Computed values

With r²SCAN, we obtain for a Zn atom (bonded to 4 O; 3.70 Å from the defect) at an O vacancy (charge +2; the missing O was bonded to 2 In and 2 Zn; nearest metals Zn at 1.9 Å, Zn at 2.3 Å, In at 2.3 Å, In at 3.0 Å and Zn at 3.3 Å) in amorphous InGaZnO4 of low density (4.75 g/cm³) (remark: such values missed their lab check; a learned potential made the glass; the structure isn't a minimum in HSE06; includes a lasting rearrangement of the glass) a ⁶⁷Zn NMR quadrupolar coupling parameter C_Q of 24.5 MHz and an electric field gradient asymmetry parameter of 0.22. Calculations on a Zn atom (bonded to 4 O at 1.90 to 2.04 Å) in a-InZnO (In:Zn = 1:3) (pristine, quenched model 1) with r²SCAN (remark: such values missed their lab check; a learned potential made the glass) yield a ⁶⁷Zn NMR quadrupolar coupling parameter C_Q of -24.8 MHz and an electric field gradient asymmetry parameter of 0.61. With r²SCAN, we obtain for a Zn atom (bonded to 4 O; 2.42 Å from the defect) at interstitial H (charge +1; as a hydroxyl; nearest metals Zn at 2.3 Å, Zn at 2.4 Å, Zn at 2.5 Å, Zn at 2.6 Å and In at 2.7 Å) in In-Ga-Zn oxide (amorphous, 1:1:4 metal atomic ratio) (remark: such values missed their lab check; a learned potential made the glass) a ⁶⁷Zn NMR quadrupolar coupling parameter C_Q of 11.6 MHz and an electric field gradient asymmetry parameter of 0.30. With HSE06 on r2SCAN geometries, we obtain for a Zn atom (bonded to 4 O; to 5 O without the defect; 2.90 Å from the defect) at an O vacancy holding two H (charge +2; as one H on metal and a hydroxyl; the missing O was bonded to 2 Ga and 2 Zn; nearest metals Ga at 1.8 Å, Zn at 2.6 Å, Zn at 2.9 Å, Ga at 3.0 Å and Zn at 3.1 Å) in a-GaZnO (Ga:Zn = 1:1) (remark: such values missed their lab check; a learned potential made the glass; the sign means little, as η is near 1) a ⁶⁷Zn NMR quadrupolar coupling parameter C_Q of -15.7 MHz. Calculations on a Zn atom (bonded to 4 O at 1.88 to 2.05 Å) in In-Ga-Zn oxide (amorphous, 5:1:6 metal atomic ratio) (pristine, quenched model 1) with r2SCAN with semicore states (remark: such values missed their lab check; a learned potential made the glass; the sign means little, as η is near 1) yield a ⁶⁷Zn NMR quadrupolar coupling parameter C_Q of -24.2 MHz. With r²SCAN, we obtain for a Zn atom (bonded to 4 O; 1.87 Å from the defect) at an O vacancy (charge +2; the missing O was bonded to 1 Ga and 2 Zn; nearest metals Zn at 1.9 Å, Ga at 2.4 Å, Zn at 2.5 Å, Ga at 2.8 Å and Zn at 3.6 Å) in In-Ga-Zn oxide (amorphous, 1:3:6 metal atomic ratio) (remark: such values missed their lab check; a learned potential made the glass) a ⁶⁷Zn NMR quadrupolar coupling parameter C_Q of -10.7 MHz and an electric field gradient asymmetry parameter of 0.48.